- Si-rich a-SiN:H with 13 at.% H (Si52N56H16 model), reaction Si-H + NH3 → Si-NH2 + H2 of one molecule with one Si-H bond, at one 1.49 Å bond picked for a low transition state, with the attacked Si bonded to 2 H and 2 N, and the leaving H to 1 Si, with the molecule beside it, before it reacts: r²SCAN+rVV10 (remark: the glass is a bond-switching model) distance between the attacked Si and the leaving H 1.47 Å, internuclear distance r between the attacked silicon and the nitrogen of the attacking molecule 3.32 Å, interatomic distance between the reacting molecule's N and the migrating H 1.02 Å, internuclear distance r between the leaving and transferred H atoms 2.93 Å